{"compound": "SnCa₂S₃", "space_group": "P-3m1, #164", "method": "PET-MAD-S 1.6 (machine-learned potential)", "elastic tensor component C44 [GPa]": 46.87, "VRH Poisson's ratio": 0.241, "longitudinal acoustic velocity (polycrystalline average) [km s⁻¹]": 5.617, "isotropic aggregate VS [km s⁻¹]": 3.282, "Debye temperature from elastic constants [K]": 376.0}
{"compound": "TiSi₃C₄", "space_group": "R3m, #160", "method": "PET-OMat-S (machine-learned potential)", "elastic tensor component C44 [GPa]": 46.42, "VRH Poisson's ratio": 0.283}
{"compound": "SnIn₂Hf", "space_group": "I-4m2, #119", "method": "PET-OMat-S (machine-learned potential)", "elastic tensor component C44 [GPa]": 18.80, "VRH Poisson's ratio": 0.360, "longitudinal acoustic velocity (polycrystalline average) [km s⁻¹]": 3.311, "isotropic aggregate VS [km s⁻¹]": 1.551, "Debye temperature from elastic constants [K]": 182.5}
{"compound": "Pb₂Sn₄SeTe₅", "space_group": "P3m1, #156", "method": "DFT-PBEsol", "elastic tensor component C44 [GPa]": 48.90, "VRH Poisson's ratio": 0.243, "longitudinal acoustic velocity (polycrystalline average) [km s⁻¹]": 3.476, "isotropic aggregate VS [km s⁻¹]": 2.025, "Debye temperature from elastic constants [K]": 212.9}
{"compound": "Sc2RhZn", "space_group": "Fm-3m", "method": "DFT-HSE06", "elastic tensor component C44 [GPa]": 46.12, "VRH Poisson's ratio": 0.331, "longitudinal acoustic velocity (polycrystalline average) [km s⁻¹]": 5.239, "isotropic aggregate VS [km s⁻¹]": 2.632, "Debye temperature from elastic constants [K]": 338.0}
{"compound": "AlAuMg₄", "space_group": "I422, #97", "method": "PET-OMAD-S (machine-learned potential)", "elastic tensor component C44 [GPa]": 25.40, "VRH Poisson's ratio": 0.342, "longitudinal acoustic velocity (polycrystalline average) [km s⁻¹]": 4.313, "isotropic aggregate VS [km s⁻¹]": 2.112, "Debye temperature from elastic constants [K]": 259.7}
{"compound": "CuVAs", "space_group": "P4/nmm, #129", "method": "PET-OMat-S (machine-learned potential)", "elastic tensor component C44 [GPa]": 34.13, "frequency of the highest optical mode at Γ in the computed cell [cm-1]": 316.4, "VRH Poisson's ratio": 0.333, "longitudinal acoustic velocity (polycrystalline average) [km s⁻¹]": 4.853, "isotropic aggregate VS [km s⁻¹]": 2.429, "Debye temperature from elastic constants [K]": 332.5}
{"compound": "AlIn₄As₅", "space_group": "I-4m2, #119", "method": "MACE-MPA-0+D3(BJ) (machine-learned potential)", "elastic tensor component C44 [GPa]": 34.82, "VRH Poisson's ratio": 0.335, "Vickers hardness predicted by an empirical model [GPa]": 3.501, "longitudinal acoustic velocity (polycrystalline average) [km s⁻¹]": 4.229, "isotropic aggregate VS [km s⁻¹]": 2.107, "Debye temperature from elastic constants [K]": 233.6}